DFT results

r2SCAN+rVV10 predicts that Li2Tl3NpSe6 (C2/m) has an average volume per atom of 25.2 Å³/atom.
r2SCAN predicts that Fe4 Ge6 Mg1 (I-42m) has an average volume per atom of 15.2 Å³/atom.
r2SCAN+rVV10 gives C32H28N2O6S2 (P-1) an average volume per atom of 9.5 Å³/atom.
r2SCAN+U+rVV10 predicts that Ag2 Br8 Mn1 Sr1 (P2/m) has an average volume per atom of 28.9 Å³/atom.